Calculated properties

We ran LDA on trigonal ordered Rb0.5K2.5P [P3m1] (-0.75% isotropic strain within the (0001) plane) and found that its volume is 32.3 Å³/atom.